Simulation summary

- Ba3Si2As4 [C2/c]: an independent-particle absorption spectrum (r²SCAN, shifted to HSE06's gap) calculated offset of the absorption edge above E_g 0.29 eV, double refraction for 589 nm light 0.135, refractive index at 589 nm 3.50